DFT results

crystal  space group  system  theory  remark  result
HfTaNbWSi2  Cm  -  r²SCAN  -  transverse speed of sound in a polycrystal 3.112 km/s; elastic Debye temperature 407.6 K
InAlPAs  I212121  neutral Al vacancy, 32-atom cell, from the pure elements  SevenNet-l3i5 (machine-learned potential)  -  formation energy 3.03 eV
Co1 Hf1 Si1  P4/nmm  -  BEEF-vdW  -  density of states within about 0.2 eV of the Fermi level 0.739 states/eV per atom
Ta6 Ti1 W5  Immm  neutral missing Ta atom (next to 1 Ti and 7 W), 24-atom supercell, referenced to the pure elements  rev-vdW-DF2  doubtful: it includes the strain energy of another functional's geometry  formation energy 4.70 eV
Mg6Se4TeS  Cm  -  r²SCAN  -  formation energy -1.41 eV per atom
Ca3PdCu  P21/m  (010) surface, 4.2 Å film  r²SCAN  -  density of states within about 0.2 eV of the Fermi level 0.627 states/eV per atom
Ca2 Ge1 Pd2  C2/c  -  r²SCAN  -  shortest distance between two atoms 2.547 Å
F6 Fe1 La1  Fm-3m  -  HSE  -  largest spin moment on one atom 4.292 μB
Al1 Pt1 Tc1 Ti1  F-43m  neutral missing Pt atom, 32-atom supercell, referenced to the pure elements  WC  doubtful: it includes the strain energy of another functional's geometry  formation energy 4.40 eV
Au2 Cu8 Ge1  -  (100) slab, ~13 Å thick, indexed on the ordered crystal's axes, outermost Au replaced by Hg  HSE  -  calculated band gap 0.00 eV
Co2 Hf1 Si2  I4/mmm  -  r²SCAN  -  lattice constant a 3.699 Å; lattice constant c 9.550 Å
Co1 Ni2 V3(110) surface  P4/mmm  film thickness 3.5 Å  r2SCAN+rVV10  -  surface energy 3.12 J/m²